Simulation summary

Formula & Space group & Case & Theory & Remark & Result \\
\hline
trigonal In$_3$Ni$_2$Co & P-3m1 & - & MS1 & - & density of states within about 0.2 eV of the Fermi level 0.354 states/eV per atom; spin polarisation near the Fermi level -17.06 %; largest spin moment on one atom 1.573 μB \\
tetragonal Ru$_2$LaSiP & I4mm & lattice fixed to that of SrRu$_2$SiP & PBEsol+SOC & - & density of states within about 0.2 eV of the Fermi level 0.463 states/eV per atom \\
B2 PdTi & Pm-3m & - & PBEsol & - & density of states within about 0.2 eV of the Fermi level 1.544 states/eV per atom; mean Fermi velocity 3.578 10⁵ m/s \\
tetragonal Cr$_7$Si & I4/mmm & - & r2SCAN & - & density of states within about 0.2 eV of the Fermi level 0.624 states/eV per atom \\
YHg2Al2 & I4/mmm & - & r2SCAN & - & density of states within about 0.2 eV of the Fermi level 0.223 states/eV per atom \\
Rh4NiCu & P3m1 & - & WC & - & density of states within about 0.2 eV of the Fermi level 1.495 states/eV per atom; spin polarisation near the Fermi level -8.05 %; largest spin moment on one atom 0.763 μB \\
TaAsTe & P4/nmm & - & PBEsol & - & density of states within about 0.2 eV of the Fermi level 0.591 states/eV per atom \\
monoclinic Fe$_2$Zr$_2$Ta$_3$ & C2/m & ε$_{biax}$ = +2.4% in the (001) plane & SCAN+rVV10 & - & density of states within about 0.2 eV of the Fermi level 0.954 states/eV per atom \\
hexagonal SnInCa & P6$_3$/mmc & at 1.5 GPa & r2SCAN & - & density of states within about 0.2 eV of the Fermi level 0.307 states/eV per atom \\
tetragonal Al$_2$NiRu & P4/mmm & ε$_{biax}$ = +1% in the (100) plane & r2SCAN & - & density of states within about 0.2 eV of the Fermi level 0.213 states/eV per atom; mean Fermi velocity 6.602 10⁵ m/s; energy relative to the unstrained cell 3.051 meV/atom; mean in-plane stress, positive in tension 3.970 GPa \\
orthorhombic PdO$_2$F & C222$_1$ & lattice fixed to that of NiO$_2$F & r2SCAN & - & density of states within about 0.2 eV of the Fermi level 0.364 states/eV per atom; shear modulus (Hill average) 41.75 GPa; Young's modulus (Hill average) 119.0 GPa; Poisson's ratio (Hill average) 0.425; longitudinal speed of sound in a polycrystal 6.751 km/s; transverse speed of sound in a polycrystal 2.442 km/s \\
tetragonal Cd$_5$NiTi$_2$ & I4/mmm & - & r²SCAN-L & - & density of states within about 0.2 eV of the Fermi level 0.785 states/eV per atom \\
monoclinic Al$_2$WTi$_2$ & C2/m & ε$_{biax}$ = -2.4% in the (001) plane & rSCAN & - & density of states within about 0.2 eV of the Fermi level 0.593 states/eV per atom \\
monoclinic TiTe$_3$ (titanium tritelluride) & P2$_1$/m & +1.5% strain applied along the [100] axis & v2-sregTM & - & density of states within about 0.2 eV of the Fermi level 0.351 states/eV per atom \\
hexagonal SnPt$_2$U & P6$_3$/mmc & ε$_{biax}$ = +2.4% in the (0001) plane & PBEsol+SOC & doubtful & density of states within about 0.2 eV of the Fermi level 1.734 states/eV per atom; largest spin moment on one atom 0.193 μB; largest orbital moment on one atom, in size 0.140 μB \\
tetragonal NiPd$_4$Ru$_4$ & I4/mmm & +3% strain applied along the [001] axis & TASK & - & density of states within about 0.2 eV of the Fermi level 1.415 states/eV per atom \\
monoclinic Ta$_3$Ru & P2$_1$/m & - & r2SCAN & - & density of states within about 0.2 eV of the Fermi level 0.577 states/eV per atom \\
rhombohedral PtB (platinum monoboride) & R-3m & - & r²SCAN+rVV10 & - & density of states within about 0.2 eV of the Fermi level 0.170 states/eV per atom; mean Fermi velocity 4.148 10⁵ m/s \\
tetragonal BiPd$_6$Pb & P4/mmm & lattice fixed to that of TiPd$_6$Bi & LDA & doubtful: the k-mesh, or the interpolation on it, may be too coarse & density of states within about 0.2 eV of the Fermi level 0.442 states/eV per atom \\
1T-TiTe2 & P-3m1 & -0.5% uniaxial strain along [11-20] & TASK & - & density of states within about 0.2 eV of the Fermi level 0.362 states/eV per atom; mean Fermi velocity 3.978 10⁵ m/s \\
rhombohedral Pd$_3$SeS$_5$ & R3 & - & LDA & - & density of states within about 0.2 eV of the Fermi level 0.344 states/eV per atom \\
rhombohedral GaAu$_3$Mg$_4$ & R-3m & - & WC & - & density of states within about 0.2 eV of the Fermi level 0.286 states/eV per atom \\
tetragonal Al$_3$CoMn$_2$ & P4/mmm & ε$_{biax}$ = +3% in the (001) plane & LDA & - & density of states within about 0.2 eV of the Fermi level 0.810 states/eV per atom; spin polarisation near the Fermi level -71.77 %; largest spin moment on one atom 1.681 μB; magnetocrystalline anisotropy (positive for an easy axis) 0.064 meV/atom; magnetocrystalline anisotropy per volume (positive for an easy axis) 0.866 MJ/m³; orbital moment of the most magnetic element 0.057 μB \\
tetragonal Cu$_2$YSi$_2$ & I4/mmm & at 16 GPa & PBEsol+SOC & - & density of states within about 0.2 eV of the Fermi level 0.222 states/eV per atom \\
hexagonal CuZr$_6$P$_2$ & P-62m & - & HSE06 & - & density of states within about 0.2 eV of the Fermi level 0.671 states/eV per atom; shear modulus (Hill average) 78.37 GPa; Young's modulus (Hill average) 197.2 GPa; elastic constant C11 239.9 GPa; elastic constant C12 88.15 GPa; elastic constant C13 91.16 GPa \\
monoclinic Sn$_4$Ag$_2$Au & C2/m & ε$_{biax}$ = -3% in the (001) plane & HSE06 & - & density of states within about 0.2 eV of the Fermi level 0.327 states/eV per atom \\
rhombohedral Pb$_5$SiC$_4$ & R3m & - & vdW-DF-cx & - & density of states within about 0.2 eV of the Fermi level 0.388 states/eV per atom \\
rhombohedral Pt$_4$SiGe$_3$ & R3m & lattice fixed to that of Sn$_4$SiGe$_3$ & r2SCAN & doubtful: a control may not isolate what it is meant to, or may not be quite as described & density of states within about 0.2 eV of the Fermi level 0.273 states/eV per atom \\
hexagonal AlNiMg$_2$ & P6$_3$/mmc & +0.75% strain applied along the [1-100] axis & LDA & - & density of states within about 0.2 eV of the Fermi level 0.349 states/eV per atom \\
cubic RuAgRb$_2$F$_6$ & Fm-3m & - & r²SCAN+SOC & doubtful: the average over energy may be far from the value at the Fermi level itself, and can even change the other way & density of states within about 0.2 eV of the Fermi level 0.737 states/eV per atom \\
monoclinic CuI$_2$ (copper(II) iodide) & C2/m & - & r2SCAN & - & density of states within about 0.2 eV of the Fermi level 0.550 states/eV per atom; mean Fermi velocity 4.706 10⁵ m/s \\
WTi2Mo2C5 & R3m & - & PBEsol & - & density of states within about 0.2 eV of the Fermi level 0.468 states/eV per atom \\